Calculated properties

| Formula | System | Theory | Remark | Result |
|---|---|---|---|---|
| gaseous Al(O2CH)2 | name: bis(formato)aluminium | binary-encounter-Bethe (BEB) theory on Hartree-Fock orbitals with an ωB97M-V threshold | this method missed its lab check | peak total electron-impact ionization cross section 10.9 Å² |
| amorphous In-Ga oxide (In:Ga = 2:1) | In atom (bonded to 5 O at 2.07 to 2.19 Å), defect-free, quenched sample 6 | HSE06 on r²SCAN geometries | such values missed their lab check, which had only other elements; a learned potential made the glass | quadrupole coupling C_Q of ¹¹⁵In -213 MHz |
| amorphous oxide with a metal composition of In:Ga:Zn = 1:2:1 | Zn atom (bonded to 5 O at 1.99 to 2.14 Å), undefected host, quenched structure no. 5 | DFT-r2SCAN | such values missed their lab check; a learned potential made the glass | quadrupole coupling C_Q of ⁶⁷Zn 18.7 MHz; field-gradient asymmetry η 0.43 |
| freestanding Hf₀.₅Zr₀.₅O₂ membrane with (011) faces and 8 cation layers, derived from the polar oIII polymorph (Pca2_1) | alternating hafnium and zirconium planes, polar along c, strained -3% in both in-plane directions, both faces bare | r²SCAN+rVV10 | not checked against measurements; it may have no barrier to the lower form; only metastable | effective coordination number in cation layer 7 (counted from the polarization's positive face) 6.4; effective coordination number in cation layer 8 (counted from the polarization's positive face) 5.2 |
| (NH₂ + H)/Si(100)-(2×1) (one pair on each dimer, every NH₂ on the same side of the row) | etch step (*Si)2(*SiH)Si(NH2) + HBr(g) → (*Si)2SiBr(NH2) + *SiH2 (HBr breaking the Si-Si dimer bond), simulation box with 1.18 nm² in-plane area | transition-state theory on r²SCAN+rVV10 | this method missed its lab check on barriers; a higher saddle may lie on the way; a proton is already shared or passed in the adsorbed state | log10 of the rate constant of crossing the barrier in s⁻¹ (from the adsorbed state, 25 °C) -7.4; log10 of the rate constant of crossing the barrier in s⁻¹ (from the adsorbed state, 250 °C) 1.7; log10 of the rate constant of crossing the barrier in s⁻¹ (from the adsorbed state, 600 °C) 6.7 |
| alpha-bismuth selenide | Se-site N, Wyckoff position 6c, coordinated by 3 Bi at an average distance of 2.85 Å | r²SCAN+rVV10 with HSE06 band edges | this method missed its lab check | highest stable charge 0.00 e; lowest stable charge -1 e |
| low-cristobalite SiO₂(101) (single-silanol coverage: 4.9 nm⁻²) | gain peak (mostly the symmetric C-H stretch of CH3 bonded to N) in the infrared difference spectrum (after less before, reacting groups only, field normal to the surface, 20 cm-1 line width) of the step La-O-H* + Hf(NMe2)4 → La-O-Hf(NMe2)3* + HNMe2 (earlier: LaCp3 binds at O-H and loses Cp as CpH, then H2O replaces the grafted group's Cp with OH, releasing CpH (twice)), computational cell 1.6 nm² in area | r²SCAN+rVV10 | not checked against measurements; other bonds also changed, which the equation doesn't show; the product may have lower forms | infrared intensity gained (per cell, as that of one line of the same height) 72 km/mol |
| reactant complex (RC) for the ligand-exchange reaction ScH₂Br + SiH₄ → ScH₃ + SiH₃Br in the gas phase | singlet spin state | ωB97X-D3(BJ) | - | H-Si Mayer bond order (additional bond between the two reactants) 0.14; total Hirshfeld charge on the first reactant's atoms -0.17 e |
| gaseous NiHF(CO)3 | - | ωB97X-D3(BJ) | - | dipole moment 3.61 D |
| bare monoclinic HfO2(-111) | ligand transfer O* + Hacnac → O-H* + acnac* (acnac = 4-iminopent-2-en-2-olate), which hands acnac to a top Hf atom (originally bonded to 6 O), 1.31 nm² cell | ωB97M-V//r²SCAN+rVV10 | not checked against measurements; the barrier may be largely the molecule's release from another site | activation barrier (from the adsorbed state) 0.47 eV; transition-state energy (relative to the separated reactants) -1.83 eV; reverse barrier 0.64 eV |
| Ge(110), with one H on each top Ge atom | etch step (*Ge)(*GeH)2GeH + HCl(g) → (*GeH)2GeHCl + *GeH (HCl breaking the Ge-Ge back bond), 1.36 nm² cell | r²SCAN+rVV10 | its k-points omit Γ, so the gap may be too wide | highest occupied level of the slab (before the step, relative to vacuum) -4.97 eV; lowest unoccupied level of the slab (before the step, relative to vacuum) -2.84 eV |
| amorphous InGaZnO4 | In atom (neighbours O at 2.07, 2.12, 2.12 and 2.27 Å; H at 1.80 Å; nearest metal Zn at 2.99 Å; 1.8 Å from the defect) at an O vacancy holding one H (charge 0; as H on metal; the missing O was bonded to 3 In; nearest metals In at 2.0 Å, In at 2.2 Å, In at 2.3 Å, Zn at 3.1 Å and In at 3.1 Å) | LAK on r²SCAN geometries | a learned potential made the glass; the structure isn't a minimum in HSE06; it may ionize in a larger cell; this form is never the stable one in HSE06 | net s spin on the atom (in its PAW sphere) -0.005 electrons; net p spin on the atom (in its PAW sphere) -0.003 electrons; net d spin on the atom (in its PAW sphere) 0.007 electrons |
| ferroelectric Pca2_1 Hf₀.₅Zr₀.₅O₂(001) film sandwiched between Ta-terminated TaN(111) electrodes under short-circuit conditions | 8 cation planes thick, ordered alloy, rock-salt TaN strained to fit the film, abrupt single-domain model, polarization counted from cubic fluorite, with 1/2 O added and 1/2 H added for each outermost cation at its top interface, polarized away from the top interface | r²SCAN+rVV10 | not checked against measurements; an electrode reconstructed | out-of-plane polarization in the film's middle as a share of the bulk's 124 % |
| H transfer to the surface, SiH₃OC(CF₃)(CHC(CF₃)(O))* → SiH₂OC(CF₃)(CHC(CF₃)(O))* + H*, on Rh(100) | - | optB88-vdW//rev-vdW-DF2 | the same calculation in rev-vdW-DF2 missed its lab check; it probably has a faster way to split; the saddle is mainly another motion than the bond's breaking | activation barrier from the adsorbed reactant 0.17 eV; energy of the transition state relative to the gas-phase reactant -2.62 eV |
| gaseous RhO | name: rhodium monoxide | r²SCAN-D4//ωB97X-D3(BJ) | - | adiabatic electron affinity 1.53 eV |
| aqueous conversion of [Sc(C6H5O7)(OH)(H2O)3]⁻ (distorted capped trigonal prismatic, singlet, ligand bound by 1 alcohol OH and 2 carboxyl O, protonated at coordinated alcohol O) to [Sc(C6H5O7)(OH)(H2O)2]⁻ (octahedral, singlet, ligand bound by 1 alcohol OH and 2 carboxyl O, protonated at coordinated alcohol O) | balanced by liquid water; ligand, in any protonation state: citrate | LC-ωPBE-D3(BJ)/SMD//B3LYP-D4 with no outer waters | not checked against measurements | standard Gibbs energy change at 25 °C -20.3 kJ/mol |